Simulation summary

formula & symmetry & system & theory & remark & result \\
\hline
Ti$_{3}$In$_{2}$Se$_{6}$ & C2/m & W atom occupying a Ti lattice site (WTi) (site 2 of 2), 1 out of 9 & DFT (LDA) & - & density of states N(E) averaged over approximately E$_{F}$ ± 0.4 eV 0.473 states/eV per atom \\
V$_{3}$SiC (001) & Pnma & film 11.1 angstroms in thickness & DFT-HSE06 & doubtful: it includes the strain energy of another functional's geometry & surface energy γ 2.87 J m⁻² \\
CsAsH & C2/m & neutral As monovacancy (VAs), 54-atom host supercell, chemical potentials taken from the elemental phases & DFT-r2SCAN & - & defect formation energy 2.09 eV \\
Hf2PtGa2 & C2/m & (100) surface, 9.0 Å film & DFT-PBEsol & - & surface energy γ 2.03 J m⁻² \\
Zr$_{5}$NbBC$_{4}$ & C2/m & - & HSE03 & - & calculated band-gap energy 0.00 eV \\
MgYZn & P31m & Cd substituting for Mg, 1 in 9 & DFT-PBEsol & - & substitutional energy -0.39 eV \\
rocksalt CdS & - & Sb atom occupying a Cd lattice site (SbCd), 25% Sb substitution & DFT-HSE06 & - & calculated energy separation between the highest filled and lowest empty states 0.000 eV \\
CaMg$_{2}$AsSb & P3m1 & - & DFT-HSE06 & - & calculated band-gap energy 1.58 eV \\
RbAgO2 & C2/c & (100) surface, 6.5 Å film & DFT-HSE06 & - & IP 4.07 eV \\
Pb$_{2}$O$_{3}$ & P2$_{1}$/c & - & DFT-PBEsol & - & calculated E$_{g}$^dir 1.187 eV \\
B19 TiAu martensite (100) & - & film 4.6 angstroms in thickness & DFT-HSE06 & doubtful: it includes the strain energy of another functional's geometry & surface energy γ 1.56 J m⁻² \\
SrPt$_{2}$Ge (11$\bar{2}$0) & P6$_{3}$/mmc & film 10.8 angstroms in thickness & r2SCAN+D3(BJ)-ATM & - & E$_{vac}$ − E$_{F}$ 3.82 eV \\
VCr$_{7}$ & I4/mmm & - & PET-OMat-S (machine-learned potential) & - & stiffness matrix element C44 83.27 GPa; isotropic Poisson ratio (VRH) 0.288; polycrystalline longitudinal sound velocity 6.986 km s⁻¹; S-wave velocity of the polycrystalline material 3.809 km s⁻¹; Debye characteristic temperature from elastic data 556.8 K \\
Fe$_{4}$SiGe$_{3}$ & R3 & - & DFT-HSE06 & - & density of states N(E) averaged over approximately E$_{F}$ ± 0.4 eV 0.268 states/eV per atom; spin polarisation in the vicinity of the Fermi level -13.01 %; highest spin moment of any atom 2.516 μB \\
HfGaS & P4/nmm & neutral Ga monovacancy (VGa), supercell of 24 atoms & DFT-HSE06 & - & density of states N(E) averaged over approximately E$_{F}$ ± 0.4 eV 0.226 states/eV per atom \\
ScHfZn$_{2}$ (110) & Fm$\bar{3}$m & film 4.6 angstroms in thickness & DFT-r2SCAN & - & surface energy γ 1.50 J m⁻² \\
Ba$_{2}$MgBi$_{2}$ & Cmc2$_{1}$ & - & MACE-MPA-0+D3(BJ) (machine-learned potential) & - & formation energy from the elements -0.80 eV atom⁻¹ \\
AgAlTe$_{2}$ & - & slab model of the (010) surface, film thickness ~9 Å, {110}-oriented with respect to the parent cubic axes & TM & - & calculated band-gap energy 0.73 eV \\
Ba$_{3}$SrLa$_{4}$N$_{4}$Se$_{4}$ & P1 & - & DFT-PBEsol & - & formation energy from the elements -1.60 eV atom⁻¹ \\
InSb$_{2}$O$_{4}$Br & P4/mmm & neutral O monovacancy (VO), 32-atom host supercell, chemical potentials taken from the elemental phases & DFT-r2SCAN & - & defect formation energy 4.37 eV \\
BeGeP$_{2}$ & Fdd2 & - & DFT-HSE06 & - & onset energy of strong light absorption (abs. coeff. 10/μm) 3.491 eV; reflectivity R(λ = 589 nm) 26.88 %; n(589 nm) 3.153; extinction coefficient at 589 nm 0.000; n(193 nm) 2.442; extinction coefficient at 193 nm 3.066 \\
Mg$_{4}$In$_{3}$ & P6$_{3}$/m & Si atom occupying an In lattice site (SiIn), 16.7% Si substitution & DFT-HSE06 & - & density of states N(E) averaged over approximately E$_{F}$ ± 0.4 eV 0.371 states/eV per atom \\
Pt$_{2}$NiSi$_{4}$ & R$\bar{3}$m & - & DFT-r2SCAN & - & density of states N(E) averaged over approximately E$_{F}$ ± 0.2 eV 0.322 states/eV per atom \\
CaIr2O6 & P-31m & (10-11) surface, 13.2 Å film & r2SCAN+D3(BJ)-ATM & doubtful & CBM depth below vacuum 5.28 eV \\